Formula & System & Functional & Remark & Result \\
\hline
amorphous SiO$_2$ surface bearing 4.1 OH per square nanometer & etch step (*O)SiF3 + H2O(g) + H2O(g) → *OH + H2O(g) + SiF3(OH)(g) (H2O breaking the last Si-O back bond, with a second H2O as the proton's relay; once the site has reacted with 2 HF), at the Si that starts bonded to F at 1.56, F at 1.57, F at 1.57 and O at 1.60 Å, whose 1.60 Å bond breaks, 1.45 nm² cell & HSE06-D3(BJ)//r2SCAN+rVV10 with a CCSD(T) cluster correction & r2SCAN+rVV10 missed its lab check on barriers; one patch of a glass that a learned potential made; one site of one small amorphous model; the surface is metastable, as it has a lower form & energy barrier from the adsorbed reactants to the transition state 0.76 eV; saddle-point energy relative to the separated-reactant asymptote -0.33 eV; reverse activation barrier with respect to the adsorbed final state 0.32 eV; overall reaction barrier, taken as the greatest climb from any state to a later one on the energy profile including desorption 1.28 eV \\
Si(110) surface with Cl termination & reaction SiH3(g) + Cl* → SiH3Cl(g) (abstraction by a radical) at a surface Si atom, 1.25 nm² cell & HSE06-D3(BJ)//r2SCAN+rVV10 & r2SCAN+rVV10 missed its lab check on barriers; a barrierless path may exist; includes the strain of a crowded layer & activation barrier from the adsorbed state 0.12 eV; ΔE$_{TS}$ with reactants at infinite separation as reference -0.08 eV; E$_b$,rev referenced to the adsorbed products 1.31 eV; energetic span of the reaction path, desorption included (largest rise from any state to a later one) 0.36 eV \\
2×1-reconstructed Si$_{0.5}$Ge$_{0.5}$(100) surface, one F per dimer atom & etch step (*Ge)SiF3 → *GeF + SiF2(g) (SiF2 leaving; once the site has reacted with 2 F2), at a site where one Si atom starts bonded to F at 1.56, F at 1.59, F at 1.59, Ge at 2.36 Å, 1.22 nm² cell & r2SCAN+rVV10 & this method missed its lab check on barriers; a lower path may exist; one random arrangement of the alloy; other bonds change too; the products lie above the transition state; the saddle covers only part of the step; the saddle may be that of another motion & activation energy 2.73 eV; effective barrier including desorption, defined as the largest rise from any state to a later state 3.46 eV \\
amorphous HfO2 with 6.7 OH per nm² & reaction C2H5S* + H* → EtSH at a full inhibitor layer of ethanethiol (bound by EtSH + OH* → C2H5S* + H2O; 3.3 per nm²), 1.19 nm² cell & optB88-vdW//r2SCAN+rVV10 & r2SCAN+rVV10 missed its lab check on layers' densities and losses; one patch of a glass that a learned potential made; the reference surface relaxed to a lower form & activation barrier 0.73 eV; heat of reaction at the DFT energy level (ΔE), to adsorbed products 0.72 eV; ΔE$_{rxn}$ to the separated products 2.26 eV; E$_{des}$ of the gaseous product 1.54 eV \\
amorphous Al$_2$O$_3$ surface bearing 7.2 OH groups per nm² & reaction CoCp(CO)2 → Co(C5H5)(CO)* + CO (CoCp(CO)2 = dicarbonyl(cyclopentadienyl)cobalt), 1.11 nm² cell & rev-vdW-DF2//r2SCAN+rVV10 & r2SCAN+rVV10 missed its lab check on barriers; includes a surface proton's move; one patch of a glass that a learned potential made; the slab has a lower form & E$_a$ from the adsorbed state 1.66 eV \\
β-Si$_3$N$_4$(0001) with 6.0 OH/nm² and 6.0 NH/nm² & reaction O-H* + Ru(EtCp)(dmpd) → O-Ru(dmpd)* + EtCpH (Ru(EtCp)(dmpd) = (2,4-dimethylpentadienyl)(ethylcyclopentadienyl)ruthenium), 1.50 nm² cell & optB88-vdW//r2SCAN+rVV10 & r2SCAN+rVV10 missed its lab check on barriers; the slab has a lower form & E$_a$ from the adsorbed state 1.52 eV; ΔE‡ relative to the separated reactants 0.38 eV \\
amorphous hydrogenated silicon carbonitride (a-SiCN:H) containing 21 at.% hydrogen (Si$_{46}$N$_{32}$C$_{26}$H$_{28}$ model) & reaction Si-H + NH3 → Si-NH2 + H2 of one molecule with one Si-H bond, at one 1.49 Å bond picked as typical, with the attacked Si bonded to 1 H, 1 N and 2 C, and the leaving H to 1 Si & r2SCAN+rVV10 & barely checked against measurements; the glass is a bond-switching model; other bonds change too; this glass's gap and easiest reactions may be those of defects; probably about 0.2 eV too low, to judge by coupled cluster on molecules; the highest of 2 saddles; a higher saddle may lie on the way & activation energy relative to the molecule's lowest-energy state next to the bond 1.54 eV \\
hydroxylated monoclinic ZrO$_2$($\bar{1}$11) with 4.5 bridging OH/nm² & reaction O-Hf(NEtMe)3* + H2O → O-Hf(NEtMe)2(OH)* + HNEtMe (co-reactant's ligand exchange; following O-H* + Hf(NEtMe)4 → O-Hf(NEtMe)3* + HNEtMe; the grafted Hf is bonded to two O of the surface), 1.33 nm² cell & RPBE//r2SCAN+rVV10 & r2SCAN+rVV10 missed its lab check on barriers; a higher saddle may lie on the way; the barrier may be largely the molecule's release from another site & activation barrier from the adsorbed state 0.82 eV; ΔE$_{TS}$ with reactants at infinite separation as reference 0.31 eV; E$_b$,rev referenced to the adsorbed products 0.66 eV \\